{"formula": "hydroxylated anatase TiO2(001), with 4.7 terminal OH per nm²", "case": "surface O atom (bonded to 2 Ti, and to Ti of the adsorbate; 1.0 Å below the adsorbate-free surface's top heavy atom) beside the adsorbed product of the step O-Ti(OMe)3* + H2O → O-Ti(OH)(OMe)2* + MeOH (earlier: Ti(OMe)4 monomer binds at O-H and loses OMe as MeOH), coverage 0.78 per nm²", "xc": "r2SCAN+rVV10", "remark": "the real surface's full reconstruction is left out; the product may have lower forms", "shortest O–Ti bond length [Å]": 1.98, "d_max(O–Ti) [Å]": 2.34, "O–Ti(ads) bond length [Å]": 1.87}